{"compound": "nickel monosilicide", "space_group": "Pnma", "system": "MnP prototype, b < a < c setting, pure shear stress on (001) along [010], other strains free to relax", "method": "r2SCAN", "lowest phonon frequency at 8.8% shear strain (small-supercell wavevectors, translational modes excluded, negative if imaginary) [THz]": 3.58}
{"compound": "lithium niobate", "space_group": "R3c", "system": "structure type LiNbO3, tensile axis ∥ [10-10], other σij = 0", "method": "r2SCAN", "minimum phonon frequency over q-points commensurate with a small supercell at a tensile strain of 8.8% (excluding acoustic modes at Γ, imaginary given as negative) [THz]": 2.73}
{"compound": "iridium", "space_group": "Fm-3m", "system": "compression ∥ [111], all other σij = 0", "method": "r2SCAN", "remark": "past the first instability in r2SCAN", "minimum phonon frequency over q-points commensurate with a small supercell at a compressive strain of 10% (excluding acoustic modes at Γ, imaginary given as negative) [THz]": -1.26, "minimum phonon frequency over q-points commensurate with a small supercell at a compressive strain of 12% (excluding acoustic modes at Γ, imaginary given as negative) [THz]": -3.40, "minimum phonon frequency over q-points commensurate with a small supercell at a compressive strain of 14% (excluding acoustic modes at Γ, imaginary given as negative) [THz]": -4.51}
{"compound": "Ta", "space_group": "Im-3m", "system": "under a constant hydrostatic tension of 2 GPa, in tension along [111], other stresses relaxed, stress and strain counted from the hydrostatic state", "method": "r2SCAN", "remark": "the structure may change to another form before the highest stress; past the first instability in r2SCAN", "minimum phonon frequency over q-points commensurate with a small supercell at a tensile strain of 20% (excluding acoustic modes at Γ, imaginary given as negative) [THz]": -0.35, "minimum phonon frequency over q-points commensurate with a small supercell at a tensile strain of 32.5% (excluding acoustic modes at Γ, imaginary given as negative) [THz]": -1.78}
{"compound": "C", "space_group": "Fd-3m", "system": "in shear on (111) along [-1-12], other stresses relaxed", "method": "r2SCAN", "lowest phonon frequency at 26.2% shear strain (small-supercell wavevectors, translational modes excluded, negative if imaginary) [THz]": 15.32}
{"compound": "copper", "space_group": "Fm-3m", "system": "under uniaxial tension along [100], all other stress components relaxed", "method": "r2SCAN", "minimum phonon frequency over q-points commensurate with a small supercell at a tensile strain of 5% (excluding acoustic modes at Γ, imaginary given as negative) [THz]": 2.92, "minimum phonon frequency over q-points commensurate with a small supercell at a tensile strain of 7.5% (excluding acoustic modes at Γ, imaginary given as negative) [THz]": 2.55}
{"compound": "gold", "space_group": "Fm-3m", "system": "under uniaxial tension along [111], all other stress components relaxed", "method": "r2SCAN", "remark": "past the first instability in r2SCAN", "minimum phonon frequency over q-points commensurate with a small supercell at a tensile strain of 7.5% (excluding acoustic modes at Γ, imaginary given as negative) [THz]": 0.72, "minimum phonon frequency over q-points commensurate with a small supercell at a tensile strain of 10% (excluding acoustic modes at Γ, imaginary given as negative) [THz]": 0.37, "minimum phonon frequency over q-points commensurate with a small supercell at a tensile strain of 15% (excluding acoustic modes at Γ, imaginary given as negative) [THz]": -0.48}
{"compound": "titanium nitride", "space_group": "Fm-3m", "system": "under (001)[110] shear, all other stress components relaxed", "method": "r2SCAN", "lowest phonon frequency at 24.5% shear strain (small-supercell wavevectors, translational modes excluded, negative if imaginary) [THz]": 1.38}
{"compound": "germanium", "space_group": "Fd-3m", "system": "under (110)[001] shear, all other stress components relaxed", "method": "r2SCAN", "lowest phonon frequency at 24.5% shear strain (small-supercell wavevectors, translational modes excluded, negative if imaginary) [THz]": 1.88}
{"compound": "MgO", "space_group": "Fm-3m", "system": "in tension along [100], other stresses relaxed", "method": "r2SCAN", "remark": "past the first instability in r2SCAN", "minimum phonon frequency over q-points commensurate with a small supercell at a tensile strain of 12.5% (excluding acoustic modes at Γ, imaginary given as negative) [THz]": -3.93, "minimum phonon frequency over q-points commensurate with a small supercell at a tensile strain of 15% (excluding acoustic modes at Γ, imaginary given as negative) [THz]": -4.96}
{"compound": "tungsten disilicide", "space_group": "I4/mmm", "system": "C11b crystal, pulled along [100], hydrostatic confining pressure held at 4 GPa, other stresses relaxed, stress and strain exclude the hydrostatic preload", "method": "r2SCAN", "remark": "past the first instability in r2SCAN", "minimum phonon frequency over q-points commensurate with a small supercell at a tensile strain of 15% (excluding acoustic modes at Γ, imaginary given as negative) [THz]": -1.92}
{"compound": "aluminum", "space_group": "Fm-3m", "system": "compression ∥ [100], all other σij = 0", "method": "r2SCAN", "minimum phonon frequency over q-points commensurate with a small supercell at a compressive strain of 10% (excluding acoustic modes at Γ, imaginary given as negative) [THz]": 2.05}